When SrPbO$_{3}$ [C2/m] is calculated with vdW-DF, the mean electron mass is 0.31 m_e.
We ran PBEsol on Rb$_{2}$InBiCl$_{6}$ [R3] and found that its mean electron mass is 0.58 m_e.
When CaFI [P4/nmm] is calculated with WC, the mean electron mass is 0.72 m_e.
When In$_{4}$AlP$_{5}$ [I$\bar{4}$] is calculated with PBEsol, the mean electron mass is 0.08 m_e.
When Li$_{2}$TlSbO$_{4}$ [I$\bar{4}$2m] is calculated with HSE06, the mean electron mass is 0.91 m_e.
We ran GLLB-SC on SnBr$_{2}$I$_{2}$ [C2/c] and found that its mean electron mass is 1.01 m_e.
We ran r2SCAN+SOC on Fr$_{2}$TlGaCl$_{6}$ [Fm$\bar{3}$m] and found that its mean electron mass is 0.40 m_e.
We ran r2SCAN+D3(BJ)-ATM on Ba$_{2}$LaAsO$_{6}$ [C2/m] and found that its mean electron mass is 0.57 m_e.
We ran r²SCAN on CdMg3S3Se [R3m] and found that its mean electron mass is 0.25 m_e.
When Mg$_{3}$CdO$_{4}$ [Cmmm] is calculated with r²SCAN, the mean electron mass is 0.31 m_e.
When PbB$_{2}$SeS$_{3}$ [C2] is calculated with TASK, the mean electron mass is 0.74 m_e.
We ran PBEsol on ZrTi3N4O2 [Cm] (remark: doubtful) and found that its mean electron mass is 0.70 m_e.
We ran r²SCAN on Ta3NbCo4Ge4 [P-43m] and found that its mean electron mass is 1.55 m_e.
When NaAg$_{3}$TiS$_{4}$ [P$\bar{4}$3m] is calculated with MVS, the mean electron mass is 1.93 m_e.
When PbSi$_{7}$C$_{8}$ [P$\bar{4}$m2] is calculated with PBEsol, the mean electron mass is 0.33 m_e.
We ran r²SCAN on La2Sr2S3OCl2 [Pm] (remark: doubtful) and found that its mean electron mass is 2.22 m_e.
We ran LDA on TiRhAs [F-43m] and found that its mean electron mass is 0.60 m_e.
When Cs$_{2}$GeCl$_{5}$I [I4mm] is calculated with BEEF-vdW, the mean electron mass is 0.58 m_e.
When AsFCl2 [Cm] is calculated with LDA (remark: doubtful: it relaxed to a cell whose proportions differ from the given one's by over 8%), the mean electron mass is 0.73 m_e.
When Ca$_{2}$Sb$_{2}$O$_{7}$ [P$\bar{1}$] is calculated with PBEsol+U, the mean electron mass is 0.39 m_e.
When Pb3STeSe [Cmcm] is calculated with TPSS, the mean electron mass is 0.15 m_e.
We ran PBEsol on KBrCl2 [R-3m] and found that its mean electron mass is 1.02 m_e.
We ran PBEsol on Sc$_{2}$MnNbO$_{7}$ [Cm] (remark: doubtful) and found that its mean electron mass is 5.82 m_e.
We ran LDA on RbLiO$_{2}$ [P6$_{3}$/mmc] and found that its mean electron mass is 0.43 m_e.
When Sr2Lu2Cu2Se3S3 [Cm] is calculated with r2SCAN+SOC, the mean electron mass is 0.57 m_e.
When Sb$_{4}$O$_{7}$ [P$\bar{1}$] is calculated with r2SCAN+D3(BJ)-ATM, the mean electron mass is 0.84 m_e.
When MgY$_{2}$GeO$_{6}$ [R$\bar{3}$] is calculated with r²SCAN, the mean electron mass is 2.41 m_e.
We ran TASK on C$_{2}$INO [P$\bar{1}$] (remark: doubtful) and found that its mean electron mass is 6.33 m_e.
We ran HSE06 on AuAgF$_{6}$ [P312] and found that its mean electron mass is 1.34 m_e.
When NbCoSi [F-43m] is calculated with AM05, the mean electron mass is 0.20 m_e.
When Cs$_{2}$MoOBr$_{5}$ [I4mm] is calculated with r²SCAN, the mean electron mass is 1.75 m_e.
We ran PBEsol on BeCa$_{3}$O$_{4}$ [I$\bar{4}$2m] and found that its mean electron mass is 0.42 m_e.